1. single Ni_Al defect 5.3 Å beneath the Al-terminated Al$_3$Ta(110) surface: BEEF-vdW on rescaled rev-vdW-DF2 geometries (remark: the same calculation in rev-vdW-DF2 missed its lab check on pure metals) substitution energy relative to bulk Al and ferromagnetic bulk Ni 0.21 eV
2. bare RuAl(110), C atom (in C5H5Mg; bonded to H, 2 C and Mg; one of 5 alike) of reacted MgCp2 (split into C5H5Mg (on Al and Ru) and C5H5 (on Ru)), coverage 1.00 per nm²: r2SCAN ΔSCF on r2SCAN+rVV10 geometries (remark: its lab check passed, but had no case like this; other products may be lower; a charge-transfer final state, so the main line may lie higher) Fermi-referenced C 1s XPS binding energy calibrated to a single measured peak 284.26 eV
3. [LaF$_5$(OH)]³⁻ trianion in the aqueous phase, octahedral, spin multiplicity 1: ωB97M-V/SMD//B3LYP-D4 with no outer waters HOMO level -9.714 eV, LUMO energy (may be a diffuse state) 0.777 eV, ΔE$_{solv}$ (continuum model) -1758.7 kJ/mol, μ about the COM 2.60 D
4. the aqueous cleavage of the Si-N bond of Si(NHSiH3)2(NH2)-NHSiH3 (a cluster model of silicon nitride) by H3PO4, 3 further explicit waters, etchant at 1 mol/L, associative path: r2SCAN-D4/SMD//B3LYP-D4 (remark: this method missed its lab check; ωB97M-V's Si-N barriers are far below those from measured etch rates) activation free energy at 25 °C (largest rise from the reactants or any earlier minimum) 35.0 kJ/mol, decadic logarithm of the Eyring–Polanyi rate per bond in s⁻¹ at 25 °C with etchant at 1 mol dm⁻³ 6.7
5. As$_2$Se$_3$ glass, reaction As-As + H2O → As-OH + H-As of one molecule with one As-As bond, at one 2.55 Å bond picked as typical, with the attacked As bonded to 2 Se and 1 As, and the leaving As to 2 Se and 1 As at angles of 101° and 103° to the bond: r2SCAN+rVV10 (remark: a learned potential made the glass) ZPVE contribution to the reactant-complex energy (w.r.t. the infinitely separated molecule and glass) 0.06 eV
6. gas-phase reaction InH2(nPr) → InH + C3H8: transition-state theory on ωB97M-V//PBE0-D3(BJ) (remark: not checked against measurements) log10 of the first-order rate coefficient at the high-pressure limit, in s⁻¹, at 200 °C -12.3, log10 of the first-order rate coefficient at the high-pressure limit, in s⁻¹, at 300 °C -7.9, log10 of the first-order rate coefficient at the high-pressure limit, in s⁻¹, at 400 °C -4.8
7. InGaZnO$_4$ in the amorphous phase, O atom (bonded to 1 In, 1 Ga and 1 Zn; 3.69 Å from the defect) at an O vacancy holding two H (charge +2; as one H on metal and a hydroxyl; the missing O was bonded to 3 In and 1 Zn; nearest metals Zn at 1.7 Å, In at 2.2 Å, In at 2.3 Å, In at 2.5 Å and Zn at 3.0 Å): HSE06 on r2SCAN geometries (remark: such values missed their lab check; a learned potential made the glass) C_Q(¹⁷O) 5.84 MHz
8. bare (100)-oriented silicon surface with asymmetric dimers in a primitive (2×2) pattern, O atom (bonded to C, and to Si of the surface; O-C 1.31 Å, O-surface Si 1.83 Å) of intact adsorbed W(CO)6, θ = 0.85 nm⁻²: r2SCAN+rVV10 (remark: at best metastable, as a reacted form is lower) perpendicular height above the outermost heavy atom of the adsorbate-free substrate 1.3 Å
9. pristine (100) surface of TiN, reaction [C2H5O]* + Ru(dmbd)(CO)3 → [C2H5O]Ru(dmbd)(CO)2* + CO (Ru(dmbd)(CO)3 = tricarbonyl(2,3-dimethylbutadiene)ruthenium) at a full inhibitor layer of ethanol (bound by EtOH → C2H5O* + ½ H2; 6.7 per nm²), 1.78 nm² supercell, gas pressure 10 Pa: transition-state theory on optB88-vdW//r2SCAN+rVV10 (remark: not checked against measurements; from a constrained structure, not a true saddle; with estimated vibrations) log10 of the rate constant from the adsorbed state in s⁻¹ at 250 °C -42.4
10. Y,Nb co-doped antipolar orthorhombic Pbca ZrO$_2$ with 6.25% Y and 6.25% Nb on the cation sites, stress-free, Zr$_{28}$Y$_2$Nb$_2$O$_{64}$ SQS supercell, one configuration: HSE06 on r2SCAN+rVV10 geometries (remark: not checked against measurements) highest occupied state relative to that of the ferroelectric Pca2_1 phase (anion alignment) -0.13 eV, anion-aligned conduction band edge, with the polar Pca21 phase's conduction band edge as zero -0.10 eV
11. AlMe2Cl adsorbed on amorphous Al2O3 with 7.2 F per nm², molecularly adsorbed at 0.90 per nm²: r2SCAN+rVV10 (remark: not checked against measurements; one small patch, and a learned potential made the glass; counts from the monomer, though the vapour can be largely dimers; the surface is metastable, as it has a lower form; a bond of the surface opens) adsorption energy (negative if bound) -1.97 eV
12. polar orthorhombic (Pca21) Hf0.5Zr0.5O2 with Ca on 3.12% of the cation sites and compensating vacancies on 1.56% of the O sites, (111) film at +3% biaxial strain, one quasi-random Zr16Hf15CaO63 cell, uniform polarization reversal with oxygen crossing the cation planes, through Pbcm: PBEsol (remark: the same calculation in r2SCAN+rVV10 missed its lab check; real films switch at far lower fields) forward-switching intrinsic E$_c$, from the steepest gradient of the energy–polarization path 17.6 MV/cm, E$_c$,int from the path's maximum slope, backward direction 17.7 MV/cm
13. zincite (zinc monoxide), F$_\text{O}$-N$_\text{O}$ associate, charge +1, spin 1/2, about Cs symmetry, nucleus: F with 4 Zn at 2.15 to 2.24 Å, part of the defect, 3.21 Å from the atom with the most spin: r2SCAN on HSE06 geometries local spin population from Voronoi analysis -0.002 electrons
14. aqueous conversion of [TiCl(OH)3(H2O)2] (distorted octahedral, singlet) to [TiCl(OH)3] (tetrahedral, singlet), reaction balanced with liquid water: PBE0-D3(BJ)/SMD//B3LYP-D4 with no outer waters (remark: not checked against measurements) standard-state Gibbs free energy change (25 °C) -8.8 kJ/mol
15. gas-phase dissociation Ti(OMe)3⁺ → Ti(OMe)2 + OCH3⁺ (rearranged): ωB97M-V//ωB97X-D3(BJ) (remark: not checked against measurements) E$_{diss}$ at 0 K 4.95 eV
16. SiO$_2$(101) (α-cristobalite, 4.9 Si–CH$_3$ nm⁻²), C atom (in CO; bonded to O, and to C and Si of the surface) of reacted CO (turned into C2H3O (with CH3 from the slab, on Si)), θ = 0.61 nm⁻²: r2SCAN on r2SCAN+rVV10 geometries (remark: other products may be lower) ground-state q$_{Bader}$(C) 0.35 e
17. amorphous In-Ga-Zn oxide (In:Ga:Zn = 2:1:3), O atom (neighbours Zn at 1.92 Å (which has 4 O), Zn at 1.94 Å (4 O), Ga at 1.95 Å (5 O), Zn at 2.05 Å (5 O); 2.42 Å from the defect) at interstitial H (charge -1; as H on metal; nearest metals Ga at 1.6 Å, Ga at 2.0 Å, Zn at 2.6 Å, Zn at 3.1 Å and In at 3.3 Å): HSE06 on r2SCAN geometries (remark: such values missed their lab check; a learned potential made the glass; usually not the lowest form at this charge; the sign means little, as η is near 1) C_Q(¹⁷O) -2.67 MHz, η$_Q$ 0.91
18. amorphous In-Ga-Zn oxide (In:Ga:Zn = 1:2:1), O atom (bonded to 2 In and 1 Ga; 3.74 Å from the defect) at an O vacancy (charge 0; the missing O was bonded to 1 In and 2 Ga; nearest metals Ga at 1.4 Å, In at 1.7 Å, Ga at 2.9 Å, Zn at 3.3 Å and Ga at 3.4 Å): LAK on r2SCAN geometries (remark: such values missed their lab check; a learned potential made the glass) C_Q(¹⁷O) 6.72 MHz
19. monoclinic gallium sesquioxide, Fe$_\text{Ga}$, charge +1, spin 2, on the Ga site with 6 O at a mean 2.00 Å, about C1 symmetry, nucleus: O with 2 Ga at 1.84 to 1.94 Å and 1 Fe at 1.96 Å, 1.96 Å from the atom with the most spin: r2SCAN on HSE06 geometries (remark: the ground state is unsure; in a test radical the isotropic part was over 25% off the all-electron value) a$_{iso}$(¹⁷O) -23.9 MHz, ¹⁷O dipolar hyperfine coupling T (A∥ = a$_{iso}$ + 2T) -4.15 MHz
20. amorphous mixed oxide of indium, gallium and zinc in the atomic proportions 4:2:3, O atom (bonded to 3 In; 2.13 Å from the defect) at interstitial H (charge -1; as a hydroxyl; nearest metals In at 2.6 Å, In at 2.7 Å, In at 3.0 Å, Zn at 3.0 Å and In at 3.2 Å): HSE06 on r2SCAN geometries (remark: such values missed their lab check; a learned potential made the glass; metals trap two of the electrons, and in HSE06 such forms are almost never as stable as charge +1) C_Q(¹⁷O) 4.52 MHz
21. pair of neutral Sc and Xe atoms in vacuum, b = 0 trajectory on the lowest electronic state found, as a function of relative translational energy: scalar-relativistic PBE0 (remark: not checked against measurements) turning-point distance for a collision energy of 1000 eV 0.613 Å, turning-point distance for a collision energy of 3000 eV 0.4246 Å
22. bare tungsten(110), reaction [S]* + HfCp(NMe2)3 → NMe2* + [S]Hf(C5H5)(NMe2)2* (HfCp(NMe2)3 = (cyclopentadienyl)tris(dimethylamido)hafnium) at a full inhibitor layer of butanethiol (bound by BuSH → C4H9* + S* + ½ H2; 2.7 per nm²), 1.48 nm² supercell, gas pressure 10 Pa: transition-state theory on r2SCAN+rVV10 (remark: not checked against measurements; from a constrained structure, not a true saddle; with estimated vibrations) log10 of the attempt frequency for reaction from the adsorbed state in s⁻¹ at 250 °C 8.2, log10 of the rate constant from the adsorbed state in s⁻¹ at 250 °C -12.2
23. MoO$_3$/Mo(321) adsorption system: rev-vdW-DF2 (remark: this method missed its lab check) adsorption energy E$_{ads}$ (negative = bound) -7.38 eV, E$_{form}$ (ref. Mo(s), H$_2$O(g), H$_2$(g)) -4.32 eV
24. a-HfO$_2$ with a surface OH coverage of 6.7 per nm², reaction O-H* + Hf(MeCp)2Me2 → O-Hf(MeCp)Me2* + MeCpH (Hf(MeCp)2Me2 = dimethylbis(methylcyclopentadienyl)hafnium) at a full inhibitor layer of bis(dimethylamino)dimethylsilane (bound by SiMe2(NMe2)2 + H* → SiC4H12N* + C2H7N; 1.7 per nm²), less one molecule per cell,, cell footprint 1.19 nm²: rev-vdW-DF2//r2SCAN+rVV10 (remark: not checked against measurements; an unconfirmed saddle; one patch of a glass that a learned potential made) E$_{TS}$ relative to the separated reactants 1.14 eV, ΔE‡ (from the adsorbed state) 2.30 eV, ΔE‡ shift of the TS level by the inhibitor (inhibited − uninhibited, best site on each) 1.01 eV